Calculated properties

r2SCAN gives KSePTe in Cc a direction-averaged hole mass m_h (harmonic mean) of 1.335 m0 and a highest Gamma-point phonon wavenumber of the calculated cell of 375.6 1/cm.